{"formula": "Al₄PBi₂Sb", "sg": "P3m1", "case": "neutral P-site vacancy, 32-atom cell, μ_i = μ_i(pure element)", "xc": "PET-MAD-S 1.6 (machine-learned potential)", "formation energy [eV]": 3.70}
{"formula": "Al3GaN4", "sg": "Pm-3m", "case": "neutral N interstitial, 32-atom cell, from the pure elements", "xc": "SevenNet-l3i5 (machine-learned potential)", "formation energy [eV]": 2.99}
{"formula": "Li2IrOsO6", "sg": "R-3", "case": "neutral Ir-on-Os antisite, 40-atom cell, from the pure elements", "xc": "DFT (PBE)", "remark": "doubtful", "formation energy [eV]": 1.10}
{"formula": "MgZnO2", "sg": "P-4m2", "case": "neutral H interstitial, 32-atom cell, from the pure elements", "xc": "MACE-MPA-0+D3(BJ) (machine-learned potential)", "formation energy [eV]": 1.00}
{"formula": "InBF4", "sg": "Pnma", "case": "neutral F vacancy (site 1 of 3), 24-atom cell, from the pure elements", "xc": "revTPSS", "remark": "doubtful: it includes the strain energy of another functional's geometry", "formation energy [eV]": 5.78}
{"formula": "Al₅PAs₂Sb₂", "sg": "Cm", "case": "neutral Al-site vacancy (next to 1 As, 1 P and 2 Sb), 30-atom cell, μ_i = μ_i(pure element)", "xc": "DFT (LDA)", "remark": "doubtful: it includes the strain energy of another functional's geometry", "formation energy [eV]": 3.47}
{"formula": "Cd₄MgSTe₄", "sg": "Cm", "case": "neutral Cd-site vacancy (site 4 of 4), 30-atom cell, μ_i = μ_i(pure element)", "xc": "PET-OMat-S+D3(BJ) (machine-learned potential)", "formation energy [eV]": 2.36}
{"formula": "NbLi₄KO₅", "sg": "P1̄", "case": "neutral Li-on-Nb antisite defect, 44-atom cell, μ_i = μ_i(pure element)", "xc": "MACE-MPA-0 (machine-learned potential)", "formation energy [eV]": 11.14}
{"formula": "PbSnO3", "sg": "Cmcm", "case": "neutral Pb-on-Sn antisite, 30-atom cell, from the pure elements", "xc": "r2SCAN+rVV10", "remark": "doubtful: it includes the strain energy of another functional's geometry", "formation energy [eV]": 2.55}
{"formula": "willemite-II Si₃N₄", "sg": "I4̄3d", "case": "neutral Si-site vacancy, supercell of 28 atoms, under nitrogen-rich conditions", "xc": "PBE+D4", "formation energy [eV]": 7.99}
{"formula": "Hf₂S₂TeSe", "sg": "P3m1", "case": "neutral Se-on-Te antisite defect (site 1 of 2), 36-atom cell, μ_i = μ_i(pure element)", "xc": "PBE+D3(BJ)", "formation energy [eV]": -0.78}
{"formula": "TiSc₂SiO₇", "sg": "Cm", "case": "neutral O interstitial, 33-atom cell, μ_i = μ_i(pure element)", "xc": "DFT (PBE)", "formation energy [eV]": 1.01}